Simulation summary

compound; symmetry; functional; remark; result
Sc₂S₃; No. 15; HSE06 with spin–orbit coupling; -; undoped carriers of each sign (900 K) 5.1e+14 per cm³
Ca₃W₂N₆; No. 139; HSE06 with spin–orbit coupling; -; "undoped carriers of each sign (300 K) 4.9e+20 per cm³; undoped carriers of each sign (600 K) 5e+20 per cm³; undoped carriers of each sign (900 K) 5.2e+20 per cm³"
Nd₃InC; No. 221; hybrid DFT (HSE06); -; "undoped carriers of each sign (300 K) 8.5e+19 per cm³; undoped carriers of each sign (600 K) 2.4e+20 per cm³; undoped carriers of each sign (900 K) 4.2e+20 per cm³"
AgCd₂GaO₄; No. 121; r2SCAN with spin–orbit coupling; The undoped crystal's own electrons and holes change the coefficient by 10 μV/K or more up to 10²⁰ per cm³ at 300 K, up to 10²¹ at 600 K and up to 10²¹ at 900 K, and the second set's often at heavier doping and lower temperature too. Those values, of which some even have their sign reversed, hang on the overlap, and on giving electrons and holes the same relaxation time. r2SCAN can close a real gap. HSE06 gives these bands a gap of 1.07 eV; "undoped carriers of each sign (300 K) 1.1e+19 per cm³; undoped carriers of each sign (600 K) 3.4e+19 per cm³; undoped carriers of each sign (900 K) 6.9e+19 per cm³"
PtSnS4; P2/m; r2SCAN with spin–orbit coupling; The undoped crystal's own electrons and holes change the coefficient by 10 μV/K or more up to 10¹⁸ per cm³ at 900 K, and the second set's often at heavier doping and lower temperature too. Those values hang on the gap, and on giving electrons and holes the same relaxation time. r2SCAN usually makes a gap too narrow. HSE06 gives these bands a gap of 1.82 eV; "undoped carriers of each sign (600 K) 9.3e+14 per cm³; undoped carriers of each sign (900 K) 1.2e+17 per cm³"
half-Heusler ScRhTe; -; HSE06 with spin–orbit coupling; -; "undoped carriers of each sign (600 K) 7e+15 per cm³; undoped carriers of each sign (900 K) 3e+17 per cm³"
InBi; No. 129; HSE06 with spin–orbit coupling; -; "undoped carriers of each sign (300 K) 2e+20 per cm³; undoped carriers of each sign (600 K) 2.3e+20 per cm³; undoped carriers of each sign (900 K) 2.9e+20 per cm³"
BeGeSb₂; No. 122; HSE06 with spin–orbit coupling; -; "undoped carriers of each sign (300 K) 5.9e+15 per cm³; undoped carriers of each sign (600 K) 6.4e+17 per cm³; undoped carriers of each sign (900 K) 4.2e+18 per cm³"
Hf₂Pt₂GaSb; No. 122; HSE06 with spin–orbit coupling; -; "undoped carriers of each sign (600 K) 9.7e+14 per cm³; undoped carriers of each sign (900 K) 9.9e+16 per cm³"
Sb₄Te₃Se₃; No. 8; HSE06 with spin–orbit coupling; -; "undoped carriers of each sign (300 K) 3.3e+17 per cm³; undoped carriers of each sign (600 K) 1.9e+18 per cm³; undoped carriers of each sign (900 K) 6.8e+18 per cm³"
LaGaOSe₂; No. 29; r2SCAN with spin–orbit coupling; -; undoped carriers of each sign (900 K) 6.5e+14 per cm³
HfSiTe; P4/nmm; r2SCAN with spin–orbit coupling; The undoped crystal's own electrons and holes change the coefficient by 10 μV/K or more up to 10²¹ per cm³ at 300 K, up to 10²¹ at 600 K and up to 10²¹ at 900 K, and the second set's often at heavier doping and lower temperature too. Those values, of which some even have their sign reversed, hang on the overlap, and on giving electrons and holes the same relaxation time. r2SCAN can close a real gap. HSE06 gives these bands no gap; "undoped carriers of each sign (300 K) 9e+20 per cm³; undoped carriers of each sign (600 K) 9.3e+20 per cm³; undoped carriers of each sign (900 K) 9.9e+20 per cm³"
Th₂N₂Te; No. 139; r2SCAN with spin–orbit coupling; -; undoped carriers of each sign (900 K) 3.6e+15 per cm³
Sb₂Se₃; No. 167; HSE06 with spin–orbit coupling; -; "undoped carriers of each sign (300 K) 2.9e+16 per cm³; undoped carriers of each sign (600 K) 1.8e+18 per cm³; undoped carriers of each sign (900 K) 9.7e+18 per cm³"
rhombohedral BaBiO3; R-3; r2SCAN with spin–orbit coupling; The undoped crystal's own electrons and holes change the coefficient by 10 μV/K or more up to 10¹⁸ per cm³ at 300 K, up to 10²⁰ at 600 K and up to 10²⁰ at 900 K, and the second set's often at heavier doping and lower temperature too. Those values, of which some even have their sign reversed, hang on the gap, and on giving electrons and holes the same relaxation time. r2SCAN usually makes a gap too narrow. HSE06 gives these bands a gap of 0.67 eV; "undoped carriers of each sign (300 K) 1.8e+17 per cm³; undoped carriers of each sign (600 K) 7.5e+18 per cm³; undoped carriers of each sign (900 K) 3.1e+19 per cm³"
HgCd4Se5; R3m; r2SCAN with spin–orbit coupling; The undoped crystal's own electrons and holes change the coefficient by 10 μV/K or more up to 10¹⁸ per cm³ at 600 K and up to 10¹⁹ at 900 K, and the second set's often at heavier doping and lower temperature too. Those values, of which some even have their sign reversed, hang on the gap, and on giving electrons and holes the same relaxation time. r2SCAN usually makes a gap too narrow. HSE06 gives these bands a gap of 0.86 eV; "undoped carriers of each sign (300 K) 7.4e+14 per cm³; undoped carriers of each sign (600 K) 1.5e+17 per cm³; undoped carriers of each sign (900 K) 1.2e+18 per cm³"
TaRuAs; No. 216; r2SCAN with spin–orbit coupling; The undoped crystal's own electrons and holes change the coefficient by 10 μV/K or more up to 10¹⁹ per cm³ at 900 K, and the second set's often at heavier doping and lower temperature too. Those values hang on the gap, and on giving electrons and holes the same relaxation time. r2SCAN usually makes a gap too narrow. HSE06 gives these bands a gap of 1.32 eV; "undoped carriers of each sign (600 K) 2.4e+16 per cm³; undoped carriers of each sign (900 K) 8.3e+17 per cm³"
Bi₄Te₃Se₃; No. 160; r2SCAN with spin–orbit coupling; The undoped crystal's own electrons and holes change the coefficient by 10 μV/K or more up to 10¹⁹ per cm³ at 300 K, up to 10²⁰ at 600 K and up to 10²⁰ at 900 K, and the second set's often at heavier doping and lower temperature too. Those values, of which some even have their sign reversed, hang on the gap, and on giving electrons and holes the same relaxation time. r2SCAN usually makes a gap too narrow. HSE06 gives these bands a gap of 0.17 eV; "undoped carriers of each sign (300 K) 1.2e+18 per cm³; undoped carriers of each sign (600 K) 1.3e+19 per cm³; undoped carriers of each sign (900 K) 3.5e+19 per cm³"
HoMgIn; P-62m; hybrid DFT (HSE06); -; "undoped carriers of each sign (300 K) 3.6e+20 per cm³; undoped carriers of each sign (600 K) 3.9e+20 per cm³; undoped carriers of each sign (900 K) 4.4e+20 per cm³"
vacancy-ordered double perovskite Cs₂TeI₆; -; HSE06 with spin–orbit coupling; -; undoped carriers of each sign (900 K) 1.1e+16 per cm³
Sn₂SeS₃; No. 6; r2SCAN with spin–orbit coupling; The undoped crystal's own electrons and holes change the coefficient by 10 μV/K or more up to 10¹⁸ per cm³ at 900 K, and the second set's often at heavier doping and lower temperature too. Those values hang on the gap, and on giving electrons and holes the same relaxation time. r2SCAN usually makes a gap too narrow. HSE06 gives these bands a gap of 1.75 eV; undoped carriers of each sign (900 K) 7.4e+16 per cm³
WSe₂; No. 187; r2SCAN with spin–orbit coupling; The undoped crystal's own electrons and holes change the coefficient by 10 μV/K or more up to 10¹⁸ per cm³ at 900 K, and the second set's often at heavier doping and lower temperature too. Those values hang on the gap, and on giving electrons and holes the same relaxation time. r2SCAN usually makes a gap too narrow. HSE06 gives these bands a gap of 1.42 eV; "undoped carriers of each sign (600 K) 2.5e+15 per cm³; undoped carriers of each sign (900 K) 1.9e+17 per cm³"
AgIn(SeO₄)₂; No. 12; r2SCAN with spin–orbit coupling; "The undoped crystal's own electrons and holes change the coefficient by 10 μV/K or more up to 10¹⁸ per cm³ at 900 K, and the second set's often at heavier doping and lower temperature too. Those values hang on the gap, and on giving electrons and holes the same relaxation time. r2SCAN usually makes a gap too narrow. HSE06 gives these bands a gap of 2.76 eV; The holes are so heavy that they may hop rather than move in bands, which the calculation assumes"; undoped carriers of each sign (900 K) 3.4e+16 per cm³
CdIn₂SnAs₄; No. 121; r2SCAN with spin–orbit coupling; The undoped crystal's own electrons and holes change the coefficient by 10 μV/K or more up to 10¹⁹ per cm³ at 300 K, up to 10¹⁹ at 600 K and up to 10²⁰ at 900 K, and the second set's often at heavier doping and lower temperature too. Those values, of which some even have their sign reversed, hang on the gap, and on giving electrons and holes the same relaxation time. r2SCAN usually makes a gap too narrow. HSE06 gives these bands a gap of 0.30 eV; "undoped carriers of each sign (300 K) 2.5e+17 per cm³; undoped carriers of each sign (600 K) 1.3e+18 per cm³; undoped carriers of each sign (900 K) 3.8e+18 per cm³"
Hf₃PN₆; No. 36; r2SCAN with spin–orbit coupling; The undoped crystal's own electrons and holes change the coefficient by 10 μV/K or more up to 10²¹ per cm³ at 300 K, up to 10²¹ at 600 K and up to 10²¹ at 900 K, and the second set's often at heavier doping and lower temperature too. Those values, of which some even have their sign reversed, hang on the overlap, and on giving electrons and holes the same relaxation time. r2SCAN can close a real gap. HSE06 gives these bands no gap; "undoped carriers of each sign (300 K) 4.1e+21 per cm³; undoped carriers of each sign (600 K) 4.1e+21 per cm³; undoped carriers of each sign (900 K) 4.1e+21 per cm³"
YWN₃; No. 40; r2SCAN with spin–orbit coupling; -; undoped carriers of each sign (900 K) 5.8e+15 per cm³
Ba₂Ag₂ZnO₂Se₂; No. 64; r2SCAN with spin–orbit coupling; -; undoped carriers of each sign (900 K) 6.6e+15 per cm³
Lu2CCl2; R-3m; HSE06 with spin–orbit coupling; -; undoped carriers of each sign (900 K) 1.4e+16 per cm³
CaNiO₃; No. 186; r2SCAN+U with spin–orbit coupling; -; undoped carriers of each sign (900 K) 2.5e+16 per cm³
Sr5As2P6; C2/m; HSE06 with spin–orbit coupling; -; undoped carriers of each sign (900 K) 4.7e+15 per cm³
Ca3Ga2As4; Pnnm; HSE06 with spin–orbit coupling; -; "undoped carriers of each sign (600 K) 6.3e+15 per cm³; undoped carriers of each sign (900 K) 2.2e+17 per cm³"
HfZnPN; R-3m; HSE06 with spin–orbit coupling; -; "undoped carriers of each sign (600 K) 4e+16 per cm³; undoped carriers of each sign (900 K) 9.5e+17 per cm³"